Computed values

- AlF$_{3}$(ads) on Ni$_{2}$Al$_{3}$(10$\bar{1}$1) with Al termination: optB88-vdW//rev-vdW-DF2 (remark: the same calculation in rev-vdW-DF2 missed its lab check) adsorbate binding energy (negative = attractive) -2.69 eV, formation energy E$_{f}$ with respect to solid aluminum and gaseous HF and H$_{2}$ -6.75 eV
- TiCl$_{4}$ adsorbate on the Al termination of Al$_{3}$Ti(110) with an existing CH$_{3}$CH(CH$_{2}$)CH$_{3}$ adlayer (3.6 CH$_{3}$CH(CH$_{2}$)CH$_{3}$ nm⁻²), 1.4 nm² cell: rev-vdW-DF2 (remark: this method missed its lab check on clean surfaces) adsorbate binding energy (negative = attractive) -0.60 eV
- HI adsorbed on the Ir(111) surface precovered with 5.8 × 10^14 I atoms/cm², 1.03 nm² cell: r2SCAN+rVV10//rev-vdW-DF2 (remark: the same calculation in rev-vdW-DF2 missed its lab check on clean surfaces) adsorbate binding energy (negative = attractive) -0.91 eV
- NH$_{2}$ adsorbed on germanium (100)-(2×1) with one SH and one H on every dimer, the SH groups lined up on the same side of the row, coverage 0.78 per nm², intact: r2SCAN+rVV10 (remark: not checked against measurements; at best metastable, as a reacted form is lower in r2SCAN+rVV10; a bond of the surface opens) electronic adsorption energy ΔE$_{ads}$, exothermic negative -1.54 eV
- CH$_{4}$ adsorbed on the clean TiC(100) surface, coverage 0.82 per nm², intact: vdW-DF2 (remark: the same calculation in r2SCAN+rVV10 missed its lab check) electronic adsorption energy ΔE$_{ads}$, exothermic negative -0.14 eV
- RuOF$_{4}$ adsorbed on the Ru(0001) surface precovered with 13.8 × 10^14 Al atoms/cm², 1.02 nm² cell: RPBE//rev-vdW-DF2 (remark: the same calculation in rev-vdW-DF2 missed its lab check on clean surfaces; an adsorbed state may be short-lived; it may split as it lands) adsorbate binding energy (negative = attractive) -6.35 eV, adsorption energy relative to that on the clean surface (positive = destabilized) -3.37 eV
- SiH3N(CH3)2 adsorbed on Si-terminated CoSi2(111) precovered with 3.6 CO per nm², 1.12 nm² cell: RPBE//rev-vdW-DF2 (remark: the same calculation in rev-vdW-DF2 missed its lab check on clean surfaces) adsorbate binding energy (negative = attractive) 0.30 eV, adsorption energy relative to that on the clean surface (positive = destabilized) 0.23 eV
- Al(Me-amd)(C2H5)2 adsorbed on Al/Cu-terminated η2-CuAl(001) (axes b < c < a), Me-amd: N,N'-dimethylacetamidinate: optB88-vdW//rev-vdW-DF2 (remark: the same calculation in rev-vdW-DF2 missed its lab check) adsorbate binding energy (negative = attractive) -2.11 eV, formation energy (reference phases: Al(s), CH$_{4}$(g), NH$_{3}$(g), H$_{2}$(g)) 3.70 eV